First-principles data

## loss of H⁺ from [Pt(C2H3O2)(H2O)3]⁺ to give [Pt(C2H3O2)(OH)(H2O)2] in water, ligand, in any protonation state: acetate
ωB97M-V/C-PCM//B3LYP-D4 with no outer waters and a literature proton hydration energy results
remark: the same calculation in ωB97M-V/SMD missed its lab check
acid ionization constant (pK_a) at 25 °C: -0.7

## reaction [Hg(C5H7O2)(H2O)3]⁺ ⇌ [Hg(C5H7O2)(OH)] + 2 H2O + H⁺ in aqueous solution, ligand, in any protonation state: acetylacetonate
DLPNO-CCSD(T)/CBS//B3LYP-D4 plus ωB97M-V/SMD solvation with no outer waters and a literature proton hydration energy results
remark: the same calculation in ωB97M-V/SMD missed its lab check; the method's mean absolute error on like measurements is 4.4 log units
acid ionization constant (pK_a) at 25 °C: -3.0

## conversion of aqueous [Bi(NH2OH)(H2O)7]³⁺ into [Bi(NH2OH)(OH)(H2O)5]²⁺, H2O and H⁺, ligand, in any protonation state: hydroxylamine
ωB97M-V/SMD//B3LYP-D4 with 12 explicit outer waters results
remark: this method missed its lab check; the method's mean absolute error on like measurements is 1.6 log units
acid ionization constant (pK_a) at 25 °C: 3.4
standard free energy of reaction (ΔG°_r, 25 °C): 19.7 kJ/mol

## reaction of [Sr(C6H4O2)(H2O)6] with H2O in water to give [Sr(C6H4O2)(OH)(H2O)6]⁻ and H⁺, ligand, in any protonation state: catecholate
ωB97M-V/SMD//B3LYP-D4 with no outer waters and a literature proton hydration energy results
remark: this method missed its lab check; the method's mean absolute error on like measurements is 4.1 log units
acid ionization constant (pK_a) at 25 °C: 16.3
standard free energy of reaction (ΔG°_r, 25 °C): 93.3 kJ/mol

## loss of H⁺ from [Ru(C2H3O2)(H2O)5]⁺ to give [Ru(C2H3O2)(OH)(H2O)4] in water, ligand, in any protonation state: acetate
ωB97M-V/SMD//B3LYP-D4 with no outer waters and a literature proton hydration energy results
remark: this method missed its lab check; the method's mean absolute error on like measurements is 4.1 log units
acid ionization constant (pK_a) at 25 °C: 10.6
standard free energy of reaction (ΔG°_r, 25 °C): 60.5 kJ/mol

## conversion of aqueous [Au(C2H5NO2)(OH)(H2O)2]²⁺ to [Au(C2H4NO2)(OH)(H2O)]⁺ and H⁺ accompanied by loss of one H2O, ligand, in any protonation state: glycinate
LC-ωPBE-D3(BJ)/SMD//B3LYP-D4 with no outer waters and a literature proton hydration energy results
remark: the same calculation in ωB97M-V/SMD missed its lab check; the method's mean absolute error on like measurements is 4.1 log units
acid ionization constant (pK_a) at 25 °C: -10.3

## conversion of aqueous [Sc(C3H3O4)(H2O)5]²⁺ to [Sc(C3H2O4)(H2O)4]⁺ and H⁺ accompanied by loss of one H2O, ligand, in any protonation state: malonate
r2SCAN-D4/SMD//B3LYP-D4 with 12 explicit outer waters results
remark: the same calculation in ωB97M-V/SMD missed its lab check; the method's mean absolute error on like measurements is 2.6 log units
acid ionization constant (pK_a) at 25 °C: -5.0

## the aqueous equilibrium [Ca(SO4)(H2O)7] ⇌ [Ca(SO4)(OH)(H2O)5]⁻ + H2O + H⁺, ligand, in any protonation state: sulfate
PBE0-D3(BJ)/SMD//B3LYP-D4 with no outer waters and a literature proton hydration energy results
remark: the same calculation in ωB97M-V/SMD missed its lab check; the method's mean absolute error on like measurements is 4.1 log units
acid ionization constant (pK_a) at 25 °C: 15.1

## aqueous-phase conversion of [Sn(NO3)(H2O)3]⁺ to [Sn(NO3)(OH)(H2O)] with release of H2O and H⁺, ligand, in any protonation state: nitrate
r2SCAN-D4/SMD//B3LYP-D4 with no outer waters and a literature proton hydration energy results
remark: the same calculation in ωB97M-V/SMD missed its lab check; the method's mean absolute error on like measurements is 4.0 log units
acid ionization constant (pK_a) at 25 °C: -0.2

## the aqueous equilibrium [Hg(C6H5N3)(H2O)5]²⁺ ⇌ [Hg(C6H5N3)(OH)(H2O)]⁺ + 3 H2O + H⁺, ligand, in any protonation state: benzotriazole
ωB97M-V/SMD//B3LYP-D4 with 12 explicit outer waters results
remark: this method missed its lab check; the method's mean absolute error on like measurements is 1.6 log units
acid ionization constant (pK_a) at 25 °C: 4.5
standard free energy of reaction (ΔG°_r, 25 °C): 25.9 kJ/mol

## the aqueous equilibrium [Sn(C2O4)(OH)2(H2O)2] ⇌ [Sn(C2O4)(OH)3(H2O)]⁻ + H⁺, ligand, in any protonation state: oxalate
ωB97M-V/C-PCM//B3LYP-D4 with no outer waters and a literature proton hydration energy results
remark: the same calculation in ωB97M-V/SMD missed its lab check
acid ionization constant (pK_a) at 25 °C: -3.8

## reaction of [Ge(C2H4NO2)2(OH)2] with H2O in water to give [Ge(C2H4NO2)2(OH)3]⁻ and H⁺, ligand, in any protonation state: glycinate
r2SCAN-D4/SMD//B3LYP-D4 with 12 explicit outer waters results
remark: the same calculation in ωB97M-V/SMD missed its lab check; the method's mean absolute error on like measurements is 2.6 log units
acid ionization constant (pK_a) at 25 °C: 9.8

## aqueous [Ag(C3H2O4)(H2O)2]⁻ ⇌ [Ag(C3H2O4)(OH)]²⁻ + H2O + H⁺, ligand, in any protonation state: malonate
LC-ωPBE-D3(BJ)/SMD//B3LYP-D4 with no outer waters and a literature proton hydration energy results
remark: the same calculation in ωB97M-V/SMD missed its lab check; the method's mean absolute error on like measurements is 4.1 log units
acid ionization constant (pK_a) at 25 °C: 13.0

## the aqueous equilibrium [MoO2(C2H3O2)(C2H4O2)(OH)(H2O)] ⇌ [MoO3(C2H3O2)(C2H4O2)]⁻ + H2O + H⁺, ligand, in any protonation state: acetate
ωB97M-V/SMD//B3LYP-D4 with 12 explicit outer waters plus a DLPNO-CCSD(T) correction found without them results
remark: the same calculation in ωB97M-V/SMD missed its lab check; the method's mean absolute error on like measurements is 1.9 log units
acid ionization constant (pK_a) at 25 °C: 2.6

## aqueous-phase conversion of [Sr(NO3)(H2O)8]⁺ to [Sr(NO3)(OH)(H2O)6] with release of H2O and H⁺, ligand, in any protonation state: nitrate
ωB97M-V/SMD//B3LYP-D4 with 12 explicit outer waters results
remark: this method missed its lab check; the method's mean absolute error on like measurements is 1.6 log units
acid ionization constant (pK_a) at 25 °C: 13.5
standard free energy of reaction (ΔG°_r, 25 °C): 77.1 kJ/mol

## aqueous deprotonation step [TaO(C3H2O4)(OH)2(H2O)]⁻ → [TaO(C3H2O4)(OH)3]²⁻ + H⁺, ligand, in any protonation state: malonate
ωB97M-V/SMD//B3LYP-D4 with 12 explicit outer waters results
remark: this method missed its lab check; the method's mean absolute error on like measurements is 1.6 log units
acid ionization constant (pK_a) at 25 °C: 6.1
standard free energy of reaction (ΔG°_r, 25 °C): 34.9 kJ/mol

## the aqueous equilibrium [Sc(C6H5O7)(H2O)4] ⇌ [Sc(C6H5O7)(OH)(H2O)3]⁻ + H⁺, ligand, in any protonation state: citrate
r2SCAN-D4/SMD//B3LYP-D4 with no outer waters and a literature proton hydration energy results
remark: the same calculation in ωB97M-V/SMD missed its lab check; the method's mean absolute error on like measurements is 4.0 log units
acid ionization constant (pK_a) at 25 °C: 8.7

## aqueous-phase conversion of [Sc(C2H6O7P2)(H2O)5]⁺ to [Sc(C2H5O7P2)(H2O)4] with release of H2O and H⁺, ligand, in any protonation state: 1-hydroxyethane-1,1-diphosphonate
LC-ωPBE-D3(BJ)/SMD//B3LYP-D4 with no outer waters and a literature proton hydration energy results
remark: the same calculation in ωB97M-V/SMD missed its lab check; the method's mean absolute error on like measurements is 4.1 log units
acid ionization constant (pK_a) at 25 °C: 1.3

## loss of H⁺ from [Y(SO4)(H2O)7]⁺ to give [Y(SO4)(OH)(H2O)6] in water, ligand, in any protonation state: sulfate
PBE0-D3(BJ)/SMD//B3LYP-D4 with no outer waters and a literature proton hydration energy results
remark: the same calculation in ωB97M-V/SMD missed its lab check; the method's mean absolute error on like measurements is 4.1 log units
acid ionization constant (pK_a) at 25 °C: 10.8

## aqueous-phase deprotonation reaction [Pt(NH2OH)(H2O)3]²⁺ → [Pt(NH2OH)(OH)(H2O)2]⁺ + H⁺, ligand, in any protonation state: hydroxylamine
ωB97M-V/SMD//B3LYP-D4 with no outer waters and a literature proton hydration energy results
remark: this method missed its lab check; the method's mean absolute error on like measurements is 4.1 log units
acid ionization constant (pK_a) at 25 °C: -3.7
standard free energy of reaction (ΔG°_r, 25 °C): -20.9 kJ/mol

## deprotonation of [Ag(CH2N5)(H2O)] to [Ag(CH2N5)(OH)]⁻ and H⁺ in aqueous solution, ligand, in any protonation state: 5-aminotetrazolate
ωB97M-V/SMD//B3LYP-D4 with no outer waters and a literature proton hydration energy results
remark: this method missed its lab check; the method's mean absolute error on like measurements is 4.1 log units
acid ionization constant (pK_a) at 25 °C: 9.9
standard free energy of reaction (ΔG°_r, 25 °C): 56.4 kJ/mol

## aqueous-phase conversion of [La(C3H2O4)(H2O)8]⁺ to [La(C3H2O4)(OH)(H2O)6] with release of H2O and H⁺, ligand, in any protonation state: malonate
ωB97M-V/SMD//B3LYP-D4 with no outer waters and a literature proton hydration energy results
remark: this method missed its lab check; the method's mean absolute error on like measurements is 4.1 log units
acid ionization constant (pK_a) at 25 °C: 10.9
standard free energy of reaction (ΔG°_r, 25 °C): 62.4 kJ/mol

## deprotonation of [TaO(C2HO4)(C2O4)(H2O)2] to [Ta(C2O4)2(OH)2(H2O)]⁻ and H⁺ in aqueous solution, ligand, in any protonation state: oxalate
PBE0-D3(BJ)/SMD//B3LYP-D4 with 12 explicit outer waters results
remark: the same calculation in ωB97M-V/SMD missed its lab check; the method's mean absolute error on like measurements is 2.2 log units
acid ionization constant (pK_a) at 25 °C: -1.8

## aqueous-phase deprotonation reaction [Al(C2H4NO2)(H2O)4]²⁺ → [Al(C2H4NO2)(OH)(H2O)3]⁺ + H⁺, ligand, in any protonation state: glycinate
ωB97M-V/SMD//B3LYP-D4 with no outer waters and a literature proton hydration energy results
remark: this method missed its lab check; the method's mean absolute error on like measurements is 4.1 log units
acid ionization constant (pK_a) at 25 °C: -1.6
standard free energy of reaction (ΔG°_r, 25 °C): -8.9 kJ/mol

## aqueous-phase conversion of [Cd(C6H5O2)(H2O)4]⁺ to [Cd(C6H4O2)(H2O)3] with release of H2O and H⁺, ligand, in any protonation state: catecholate
DLPNO-CCSD(T)/CBS//B3LYP-D4 plus ωB97M-V/SMD solvation with no outer waters and a literature proton hydration energy results
remark: the same calculation in ωB97M-V/SMD missed its lab check; the method's mean absolute error on like measurements is 4.4 log units
acid ionization constant (pK_a) at 25 °C: 8.2

## aqueous deprotonation step [Sr(C6H5O7)(H2O)5]⁻ → [Sr(C6H5O7)(OH)(H2O)4]²⁻ + H⁺, ligand, in any protonation state: citrate
ωB97M-V/C-PCM//B3LYP-D4 with no outer waters and a literature proton hydration energy results
remark: the same calculation in ωB97M-V/SMD missed its lab check
acid ionization constant (pK_a) at 25 °C: 15.9

## the aqueous equilibrium [ScCl(H2O)5]²⁺ ⇌ [ScCl(OH)(H2O)4]⁺ + H⁺
ωB97M-V/SMD//B3LYP-D4 with no outer waters and a literature proton hydration energy results
remark: this method missed its lab check; the method's mean absolute error on like measurements is 4.1 log units
acid ionization constant (pK_a) at 25 °C: -1.0
standard free energy of reaction (ΔG°_r, 25 °C): -5.5 kJ/mol

## loss of H⁺ from [Y(C3H2O4)(H2O)5]⁺ to give [Y(C3H2O4)(OH)(H2O)4] in water, ligand, in any protonation state: malonate
r2SCAN-D4/SMD//B3LYP-D4 with no outer waters and a literature proton hydration energy results
remark: the same calculation in ωB97M-V/SMD missed its lab check; the method's mean absolute error on like measurements is 4.0 log units
acid ionization constant (pK_a) at 25 °C: 9.6

## the aqueous equilibrium [La(C6H6O7)(H2O)7]⁺ ⇌ [La(C6H5O7)(H2O)6] + H2O + H⁺, ligand, in any protonation state: citrate
ωB97M-V/SMD//B3LYP-D4 with 12 explicit outer waters results
remark: this method missed its lab check; the method's mean absolute error on like measurements is 1.6 log units
acid ionization constant (pK_a) at 25 °C: -0.3
standard free energy of reaction (ΔG°_r, 25 °C): -1.7 kJ/mol

## aqueous [As(C2O4)(OH)4]⁻ ⇌ [AsO2(C2O4)(OH)]²⁻ + H2O + H⁺, ligand, in any protonation state: oxalate
r2SCAN-D4/SMD//B3LYP-D4 with 12 explicit outer waters results
remark: the same calculation in ωB97M-V/SMD missed its lab check; the method's mean absolute error on like measurements is 2.6 log units
acid ionization constant (pK_a) at 25 °C: 6.1

## aqueous-phase conversion of [Sn(HSO4)(H2O)4]⁺ to [Sn(SO4)(H2O)3] with release of H2O and H⁺, ligand, in any protonation state: sulfate
PBE0-D3(BJ)/SMD//B3LYP-D4 with 12 explicit outer waters results
remark: the same calculation in ωB97M-V/SMD missed its lab check; the method's mean absolute error on like measurements is 2.2 log units
acid ionization constant (pK_a) at 25 °C: -4.1

## aqueous-phase deprotonation reaction [Au(C5H7O2)(H2O)3]²⁺ → [Au(C5H7O2)(OH)(H2O)2]⁺ + H⁺, ligand, in any protonation state: acetylacetonate
LC-ωPBE-D3(BJ)/SMD//B3LYP-D4 with no outer waters and a literature proton hydration energy results
remark: the same calculation in ωB97M-V/SMD missed its lab check; the method's mean absolute error on like measurements is 4.1 log units; a structure keeps a stray imaginary mode
acid ionization constant (pK_a) at 25 °C: -7.4